Task: estimate the r²SCAN+rVV10 result for hexagonal KTa14Si14N35 (space group P-6, #174).
Answer: weighted surface energy of the Wulff shape 0.52 J/m2, largest {hkl} Wulff area fraction 87 %, degree of flatness of the equilibrium particle shape 11.78, elongation of the equilibrium morphology 1 and sphericity (Wulff construction) 0.40

Q: What does r²SCAN+rVV10 give for NaLiLa7Co4Zn4B4 (space group I4mm)?
A: The weighted surface energy of the Wulff shape is 0.65 J/m2, the largest {hkl} Wulff area fraction is 65 %, the degree of flatness of the equilibrium particle shape is 3.88 and the elongation of the equilibrium morphology is 1.

Task: estimate the r²SCAN+rVV10 result for ZnIn2Te4 (space group I-4).
Answer: weighted surface energy of the Wulff shape 0.50 J/m2, largest {hkl} Wulff area fraction 45 %, degree of flatness of the equilibrium particle shape 1, elongation of the equilibrium morphology 1.07, sphericity (Wulff construction) 0.95 and nanoparticle formation energy (size 5 nm) -0.340 eV atom⁻¹

Task: estimate the r²SCAN+rVV10 result for rhombohedral Na2Sr4Zn5Si5 (space group R3m, #160).
Answer: weighted surface energy of the Wulff shape 0.47 J/m2, largest {hkl} Wulff area fraction 71 %, degree of flatness of the equilibrium particle shape 4.59, elongation of the equilibrium morphology 1, sphericity (Wulff construction) 0.63 and nanoparticle formation energy (size 5 nm) -0.279 eV atom⁻¹

Q: What does r²SCAN+rVV10 give for NaSr4Ni6Zn2Si (space group P-3m1)?
A: The weighted surface energy of the Wulff shape is 0.59 J/m2, the largest {hkl} Wulff area fraction is 62 %, the degree of flatness of the equilibrium particle shape is 3.07, the elongation of the equilibrium morphology is 1 and the nanoparticle formation energy (size 5 nm) is -0.073 eV atom⁻¹.

Q: What does DFT (r2SCAN) give for cubic Y3Pd20Ge6 (space group Fm-3m, #225)?
A: The weighted surface energy of the Wulff shape is 1.26 J/m2, the degree of flatness of the equilibrium particle shape is 1, the elongation of the equilibrium morphology is 1, the sphericity (Wulff construction) is 0.92 and the nanoparticle formation energy (size 5 nm) is -0.509 eV atom⁻¹.

Q: What does DFT (r2SCAN) give for monoclinic RbCa2Th2Ti4VO16 (space group P21/c, #14)?
A: The weighted surface energy of the Wulff shape is 0.62 J/m2, the largest {hkl} Wulff area fraction is 65 %, the degree of flatness of the equilibrium particle shape is 3.57, the elongation of the equilibrium morphology is 1.02, the sphericity (Wulff construction) is 0.70 and the nanoparticle formation energy (size 5 nm) is -3.316 eV atom⁻¹.

Task: estimate the r²SCAN+rVV10 result for orthorhombic Sn (tin) (space group Cmcm, #63) (remark: with most of the surface rearranged).
Answer: weighted surface energy of the Wulff shape 0.64 J/m2, largest {hkl} Wulff area fraction 25 %, degree of flatness of the equilibrium particle shape 1.14, elongation of the equilibrium morphology 1.04, sphericity (Wulff construction) 0.96 and nanoparticle formation energy (size 5 nm) 0.282 eV atom⁻¹
Experimentally, Sn (phase not stated) has a mean surface energy of 0.685 J/m² (at high temperature, zero creep).

Q: What does DFT (r2SCAN) give for Ti5C4Bi (space group P63/mmc)?
A: The weighted surface energy of the Wulff shape is 0.65 J/m2, the largest {hkl} Wulff area fraction is 77 %, the degree of flatness of the equilibrium particle shape is 6.63, the elongation of the equilibrium morphology is 1, the sphericity (Wulff construction) is 0.54 and the nanoparticle formation energy (size 5 nm) is -0.704 eV atom⁻¹.

Q: What does DFT (r2SCAN) give for monoclinic CrW5O18 (space group P21, #4)?
A: The weighted surface energy of the Wulff shape is 0.50 J/m2, the largest {hkl} Wulff area fraction is 59 % and the elongation of the equilibrium morphology is 1.02.

Task: estimate the r²SCAN+rVV10 result for Na5TlC12(BH4)2 (space group P-3m1).
Answer: weighted surface energy of the Wulff shape 0.46 J/m2, largest {hkl} Wulff area fraction 73 %, degree of flatness of the equilibrium particle shape 6.48, elongation of the equilibrium morphology 1 and nanoparticle formation energy (size 5 nm) -0.086 eV atom⁻¹

Task: estimate the DFT (r2SCAN) result for K2Th2O5 (space group C2/m).
Answer: weighted surface energy of the Wulff shape 0.53 J/m2, largest {hkl} Wulff area fraction 35 %, degree of flatness of the equilibrium particle shape 1.87, elongation of the equilibrium morphology 1.04, sphericity (Wulff construction) 0.83 and nanoparticle formation energy (size 5 nm) -3.068 eV atom⁻¹

Task: estimate the DFT (r2SCAN) result for rhombohedral NaLi2In3Rh4F24 (space group R-3, #148).
Answer: weighted surface energy of the Wulff shape 0.61 J/m2, largest {hkl} Wulff area fraction 49 %, degree of flatness of the equilibrium particle shape 1.86, elongation of the equilibrium morphology 1, sphericity (Wulff construction) 0.82 and nanoparticle formation energy (size 5 nm) -2.323 eV atom⁻¹

Q: What does DFT (r2SCAN) give for CaDyRu2Si2 (space group P4/nmm)?
A: The weighted surface energy of the Wulff shape is 0.91 J/m2, the largest {hkl} Wulff area fraction is 59 %, the degree of flatness of the equilibrium particle shape is 3.18, the elongation of the equilibrium morphology is 1, the sphericity (Wulff construction) is 0.74 and the nanoparticle formation energy (size 5 nm) is -0.617 eV atom⁻¹.

Task: estimate the DFT (r2SCAN) result for monoclinic TiV7O16 (space group Pm, #6).
Answer: weighted surface energy of the Wulff shape 0.77 J/m2, largest {hkl} Wulff area fraction 40 %, degree of flatness of the equilibrium particle shape 1.07, elongation of the equilibrium morphology 1.17, sphericity (Wulff construction) 0.85 and nanoparticle formation energy (size 5 nm) -2.637 eV atom⁻¹

Task: estimate the r²SCAN+rVV10 result for SnV2Br6 (space group C2/m).
Answer: weighted surface energy of the Wulff shape 0.20 J/m2, largest {hkl} Wulff area fraction 72 %, degree of flatness of the equilibrium particle shape 1.38, elongation of the equilibrium morphology 2.08, sphericity (Wulff construction) 0.78 and nanoparticle formation energy (size 5 nm) -0.996 eV atom⁻¹